The reaction O-H* + Hf(MeCp)2Me(OMe) → O-Hf(MeCp)2Me* + MeOH (Hf(MeCp)2Me(OMe) = methoxo(methyl)bis(methylcyclopentadienyl)hafnium) at a full inhibitor layer of bis(dimethylamino)dimethylsilane (bound by SiMe2(NMe2)2 + H* → SiC4H12N* + C2H7N; 1.7 per nm²) on a-HfO2 (6.7 OH/nm²) (1.19 nm² cell) was studied in HSE06-D3(BJ)//r²SCAN+rVV10 (remark: not checked against measurements; a product has no bond to the surface, and might desorb; a surface atom is drawn up, over an unknown barrier; one patch of a glass that a learned potential made), where its E(adsorbed products) − E(separated reactants) equals 0.48 eV and its overall reaction energy, separated reactants to separated products equals 1.47 eV.
Within harmonic transition-state theory on r²SCAN+rVV10//rev-vdW-DF2, the elementary step Si2H6* → SiH3SiH2* + H* over the silicon-terminated (021) facet of C49-phase TiSi2 (axis convention a < c < b) (remark: the same calculation in rev-vdW-DF2 missed its lab check on barriers) is found to have a base-10 logarithm of the forward reaction rate constant in s⁻¹ at 200 °C of 12.8, a base-10 logarithm of the forward reaction rate constant in s⁻¹ at 300 °C of 12.7, a base-10 logarithm of the forward reaction rate constant in s⁻¹ at 400 °C of 12.7, a log10(k_rev/s⁻¹) at 300 °C, per site at unit coverages of 2.1 and a log10 of the reaction probability per gas-surface collision at 300 °C of -0.6.
cerium-doped ZrO2 in the polar Pca2_1 phase, Ce on 6.25% of cation sites ((001) film at -3% biaxial strain, one quasi-random Zr30Ce2O64 cell) was studied in r²SCAN+rVV10 (remark: not checked against measurements), where its average clamped static dielectric constant equals 24.2, its static relative permittivity ε_r along the film normal at constant strain equals 27.9, its orientationally averaged ε_∞ equals 5.20, its long-axis (a) static dielectric constant, strain-clamped equals 20.4, its strain-clamped static dielectric constant ε_bb equals 24.3 and its static relative permittivity ε_r along the polar c-axis at constant strain equals 27.9.
A Sn-on-In substitution in InP (charge +1, atom: In with 4 P at 2.55 to 2.60 Å, 4.2 Å from the defect) was studied in HSE06 ΔSCF on r²SCAN geometries (remark: such values missed their lab check, which had only other elements; one k-point can split like atoms by about 0.3 eV), where its ΔE_B(In 3d) relative to the perfect crystal equals 0.29 eV.